DFT results

Within r2SCAN meta-GGA, monoclinic YLaBrCl2 [C2/m] is found to have a volume per atom of 29.6 Å^3/atom. Within G0W0@r2SCAN, trigonal ZrSeS [P3m1] is found to have a calculated smallest vertical QP gap minus fundamental QP gap (G₀W₀ without e–h interaction) of 0.69 eV. Within r2SCAN+U, orthorhombic VMnO3 [Cmcm] is found to have a calculated E_g^dir of 2.26 eV. Na2MnScO3F [P4/nmm] was studied in r2SCAN+U, where its volume per atom equals 11.4 Å^3/atom. Within DFT (PBE), Cu2InGaS4 [I-4] is found to have a ΔH_f of -0.54 eV/atom. Within r2SCAN+rVV10, α-antimony tribromide is found to have a ΔH_f of -0.66 eV/atom. In experiments on it, the formation enthalpy is -260 kJ/mol, or -0.674 eV/atom (298 K). Cr2O3 [R-3c] was studied in r2SCAN+U, where its density equals 5.20 g cm⁻³ and its energy relative to competing phases equals -156 meV per atom. Experimentally, it has a density of 5.21 g/cm³ (corundum). Within r2SCAN meta-GGA, rhombohedral Mg2La6As7 [R-3] is found to have a density of 5.48 g cm⁻³, an energy relative to competing phases of 81 meV per atom, an E_coh per atom of 4.66 eV/atom and a density of states at the Fermi energy of 0.17 per eV per atom. rhombohedral Ni4KF12 [R-3] was studied in r2SCAN+U, where its volume per atom equals 12.2 Å^3/atom. Within PBEsol, quasi-harmonic to first order, hexagonal BeTa2GdB5 [P6_3/mmc] is found to have an α_L (directional mean, 300 K, PBEsol) of 5.5 ppm/°C, an average α_L (PBEsol, 300–1000 K) of 7.1 ppm/°C and an average Grüneisen parameter at 300 K (PBEsol) of 1.41. Within r2SCAN meta-GGA, Cs3LuSb2 [Ibam] is found to have a density of 4.53 g cm⁻³ and an E_coh per atom of 2.71 eV/atom. monoclinic CoCuNa2F6 [P2_1/c] was studied in r2SCAN meta-GGA, where its ΔH_f equals -2.42 eV/atom. Within r2SCAN meta-GGA, tetragonal CoNiYSrO5 [P4mm] is found to have a volume per atom of 12.0 Å^3/atom. Within HSE06 hybrid DFT, cubic ReSrO3 [Pm-3m] is found to have a calculated E_g^dir of 2.82 eV and a density of 8.53 g cm⁻³. monoclinic erbium disilicate (Er2Si2O7) [P2_1/c] was studied in HSE06 hybrid DFT (remark: 4f levels left out), where its calculated E_g^dir equals 6.77 eV. Within r2SCAN meta-GGA, orthorhombic Ti3CoBa4O11 [Cmm2] is found to have a volume per atom of 13.5 Å^3/atom.